At the MACE-MPA-0 (machine-learned potential) level, GeZr2O6 (space group C2) shows an energy of formation of -2.8 eV/atom.